At the scalar-relativistic r2SCAN level, the oxygen–gallium neutral-atom pair in isolation (energetically most favorable electronic state identified) shows an energy of the HOMO with the atoms 0.125 Å apart of -2.44 eV, an energy of the HOMO with the atoms 0.15 Å apart of -2.39 eV, an energy of the HOMO with the atoms 0.2 Å apart of -1.54 eV, an energy of the HOMO with the atoms 0.25 Å apart of -1.80 eV, an energy of the HOMO with the atoms 0.3 Å apart of -2.03 eV and an energy of the HOMO with the atoms 0.35 Å apart of -3.11 eV. At the scalar-relativistic r2SCAN level, an isolated pair of neutral C and Co atoms (lowest electronic state found) shows an energy of the HOMO with the atoms 0.35 Å apart of -4.72 eV, an energy of the HOMO with the atoms 0.4 Å apart of -4.73 eV, an energy of the HOMO with the atoms 0.45 Å apart of -4.72 eV, an energy of the HOMO with the atoms 0.5 Å apart of -4.69 eV, an energy of the HOMO with the atoms 0.6 Å apart of -3.59 eV and an energy of the HOMO with the atoms 0.7 Å apart of -3.53 eV. At the scalar-relativistic r2SCAN level, the manganese–molybdenum neutral-atom pair in isolation (energetically most favorable electronic state identified) shows an energy of the HOMO with the atoms 1.2 Å apart of -3.32 eV, an energy of the HOMO with the atoms 1.3 Å apart of -2.45 eV, an energy of the HOMO with the atoms 1.4 Å apart of -2.79 eV, an energy of the HOMO with the atoms 1.5 Å apart of -3.03 eV, an energy of the HOMO with the atoms 1.6 Å apart of -3.17 eV and an energy of the HOMO with the atoms 1.8 Å apart of -2.96 eV. According to scalar-relativistic r2SCAN, the chromium–hafnium neutral-atom pair in isolation (energetically most favorable electronic state identified) has an energy of the HOMO with the atoms 0.3 Å apart of -4.52 eV, an energy of the HOMO with the atoms 0.35 Å apart of -4.64 eV, an energy of the HOMO with the atoms 0.4 Å apart of -5.72 eV, an energy of the HOMO with the atoms 0.45 Å apart of -5.37 eV, an energy of the HOMO with the atoms 0.5 Å apart of -4.83 eV and an energy of the HOMO with the atoms 0.6 Å apart of -4.36 eV. At the scalar-relativistic r2SCAN level, the silver–iodine neutral-atom pair in isolation (energetically most favorable electronic state identified) shows an energy of the HOMO with the atoms 1.4 Å apart of -6.53 eV, an energy of the HOMO with the atoms 1.5 Å apart of -6.36 eV, an energy of the HOMO with the atoms 1.6 Å apart of -6.26 eV, an energy of the HOMO with the atoms 1.8 Å apart of -6.16 eV, an energy of the HOMO with the atoms 2 Å apart of -6.13 eV and an energy of the HOMO with the atoms 2.2 Å apart of -6.11 eV. According to scalar-relativistic r2SCAN, the titanium–zirconium neutral-atom pair in isolation (energetically most favorable electronic state identified) has an energy of the HOMO with the atoms 1.2 Å apart of -3.97 eV, an energy of the HOMO with the atoms 1.3 Å apart of -3.62 eV, an energy of the HOMO with the atoms 1.4 Å apart of -3.11 eV, an energy of the HOMO with the atoms 1.5 Å apart of -2.75 eV, an energy of the HOMO with the atoms 1.6 Å apart of -2.57 eV and an energy of the HOMO with the atoms 1.8 Å apart of -3.38 eV. At the scalar-relativistic r2SCAN level, an isolated pair of neutral Sc and In atoms (lowest electronic state found) shows an energy of the HOMO with the atoms 0.7 Å apart of -3.77 eV, an energy of the HOMO with the atoms 0.8 Å apart of -3.39 eV, an energy of the HOMO with the atoms 0.9 Å apart of -3.14 eV, an energy of the HOMO with the atoms 1 Å apart of -3.14 eV, an energy of the HOMO with the atoms 1.1 Å apart of -3.10 eV and an energy of the HOMO with the atoms 1.2 Å apart of -2.93 eV. According to scalar-relativistic r2SCAN, the indium–iridium neutral-atom pair in isolation (energetically most favorable electronic state identified) has an energy of the HOMO with the atoms 1.5 Å apart of -4.80 eV, an energy of the HOMO with the atoms 1.6 Å apart of -4.63 eV, an energy of the HOMO with the atoms 1.8 Å apart of -4.90 eV, an energy of the HOMO with the atoms 2 Å apart of -4.69 eV, an energy of the HOMO with the atoms 2.2 Å apart of -4.52 eV and an energy of the HOMO with the atoms 2.4 Å apart of -4.80 eV. At the scalar-relativistic r2SCAN level, an isolated pair of neutral Mn and Sn atoms (lowest electronic state found) shows an energy of the HOMO with the atoms 1.3 Å apart of -4.08 eV, an energy of the HOMO with the atoms 1.4 Å apart of -3.93 eV, an energy of the HOMO with the atoms 1.5 Å apart of -4.06 eV, an energy of the HOMO with the atoms 1.6 Å apart of -3.91 eV, an energy of the HOMO with the atoms 1.8 Å apart of -4.30 eV and an energy of the HOMO with the atoms 2 Å apart of -4.64 eV. At the scalar-relativistic r2SCAN level, the potassium–zinc neutral-atom pair in isolation (energetically most favorable electronic state identified) shows an energy of the HOMO with the atoms 1.8 Å apart of -2.16 eV, an energy of the HOMO with the atoms 2 Å apart of -2.03 eV, an energy of the HOMO with the atoms 2.2 Å apart of -1.93 eV, an energy of the HOMO with the atoms 2.4 Å apart of -2.42 eV, an energy of the HOMO with the atoms 2.6 Å apart of -2.44 eV and an energy of the HOMO with the atoms 2.8 Å apart of -2.46 eV. At the scalar-relativistic r2SCAN level, the magnesium–mercury neutral-atom pair in isolation (energetically most favorable electronic state identified) shows an energy of the HOMO with the atoms 0.6 Å apart of -6.68 eV, an energy of the HOMO with the atoms 0.7 Å apart of -5.84 eV, an energy of the HOMO with the atoms 0.8 Å apart of -4.99 eV, an energy of the HOMO with the atoms 0.9 Å apart of -4.59 eV, an energy of the HOMO with the atoms 1 Å apart of -5.45 eV and an energy of the HOMO with the atoms 1.1 Å apart of -4.58 eV. According to scalar-relativistic r2SCAN, the hydrogen–gallium neutral-atom pair in isolation (energetically most favorable electronic state identified) has an energy of the HOMO with the atoms 0.6 Å apart of -4.10 eV, an energy of the HOMO with the atoms 0.7 Å apart of -4.09 eV, an energy of the HOMO with the atoms 0.8 Å apart of -4.22 eV, an energy of the HOMO with the atoms 0.9 Å apart of -4.37 eV, an energy of the HOMO with the atoms 1 Å apart of -4.52 eV and an energy of the HOMO with the atoms 1.1 Å apart of -4.67 eV.